rhombohedral CsKSBr₃I₃ (space group R3m, rhombohedral) / PBE+D3(BJ) (remark: doubtful: it includes the strain energy of another functional's geometry) / excess enthalpy over a mechanical mixture of R3m K₂SBr₃I₃ and R3m Cs₂SBr₃I₃ 3.684 meV atom⁻¹